an O vacancy in amorphous InGaZnO4 of low density (5.53 g/cm³), 168-atom sample no. 1; DD-PBE0 + transition-state theory with r2SCAN prefactors (remark: a learned potential made the glass; not checked against measurements); base-10 logarithm of the defect diffusivity in cm²/s at 100 °C, Fermi energy at the conduction band edge, with trapping at charge 0 -30.8; base-10 logarithm of the defect diffusivity in cm²/s at 200 °C, Fermi energy at the conduction band edge, with trapping at charge 0 -24.3; base-10 logarithm of the defect diffusivity in cm²/s at 300 °C, Fermi energy at the conduction band edge, with trapping at charge 0 -20.1; base-10 logarithm of the defect diffusivity in cm²/s at 400 °C, Fermi energy at the conduction band edge, with trapping at charge 0 -17.1
O vacancy in amorphous In–Ga–Zn–O with a cation ratio In:Ga:Zn of 1:2:1, 171-atom cell, configuration 6; r2SCAN + transition-state theory (remark: a learned potential made the glass; not checked against measurements); log10 of the defect diffusivity in cm²/s, charge +2, 100 °C -19.7; log10 of the defect diffusivity in cm²/s, charge +2, 200 °C -15.9; log10 of the defect diffusivity in cm²/s, charge +2, 300 °C -13.5; log10 of the defect diffusivity in cm²/s, charge +2, 400 °C -11.8